DFT results

When scandium lutetium aluminum oxide (ScLu2AlO6) in C2/m is calculated with DFT (PBEsol), the heat of formation is -3.4 eV/atom.

We ran hybrid DFT (HSE06) on HgZn4SeTe4 in Cm and found that its distance from tellurium to the closest atom in its first coordination shell is 2.641 Å and its maximum first-shell Te–neighbour separation r_max is 2.818 Å.

When indium manganese vanadium bromide (InMnVBr6) in P312 is calculated with DFT (r2SCAN) (remark: without LO-TO splitting), the highest-frequency Γ mode without LO–TO splitting is 219 cm^-1.

We ran DFT (PBEsol) on Ba2LaTaS6 in R-3 (remark: doubtful) and found that its ε(0) is 69.

We ran PBE0-1/3 on nickel zirconium fluoride (NiZrF6) in Fm-3m (under biaxial strain of +1.5% in the (001) plane) (remark: without LO-TO splitting) and found that its highest-frequency Γ mode without LO–TO splitting is 658 cm^-1.

When HgMg3SeTe3 in P3m1 is calculated with DFT (PBEsol), the V/N is 32 A^3/atom.

When MgGeN2 (magnesium germanium nitride) in I-42d (external pressure of 3 GPa) is calculated with DFT (PBEsol) (remark: without LO-TO splitting), the highest-frequency Γ mode without LO–TO splitting is 752 cm^-1.

When cesium rubidium bromide (CsRbBr2) in P-6m2 is calculated with rVV10, the computed bandgap is 3.5 eV.